crystal & space group & system & method & result & measured \\
\hline
C14 TaCo2 & - & (10-10) surface plane, 12.2 Å film & r²SCAN & surface energy 3.0 J/m2 & - \\
Al2 S3 & R-3c, no. 167 & neutral interstitial S, 30-atom cell & r2SCAN0 & calculated widest gap near the Fermi level 3.464 eV; calculated gap between filled and empty levels 3.464 eV & undoped Al2 S3 (P61): band gap = 4.1 eV \\